DFT results

tetragonal perovskite SrRuO3 (I4/mcm, #140), +2% uniaxial strain along [001] / r²SCAN / lowest ω_opt(Γ) (< 0 if imaginary) 26.90 cm⁻¹
Lu2BiAsO8 (C2), -2.4% biaxial strain in the (001) plane / r²SCAN / lowest ω_opt(Γ) (< 0 if imaginary) 91.95 cm⁻¹ / average ε∞ 4.591 / mean long-wavelength refractive index 2.143